Computed values

Crystal  System  Method  Remark  Shortest bond length Mo-Mo [Å]  Longest bond length Mo-Mo [Å]  Bond length Mo-C (to the adsorbate) [Å]  Bond length Mo-O (to the adsorbate) [Å]  Bond length Mo-Co (to the adsorbate) [Å]
clean Mo(110) surface  surface Mo atom (bonded to 10 Mo, and to C, O and Co of the adsorbate; 0.1 Å above the adsorbate-free surface's top heavy atom) beside the adsorbed product of the step Co(C5H5)(CO)* → Co(C5H5)* + CO* (earlier: CoCp(CO)2 dissociates at its bond to CO), areal coverage of 0.89 per square nanometer  r2SCAN+rVV10  the product may have lower forms  2.70  3.24  2.35  2.36  2.85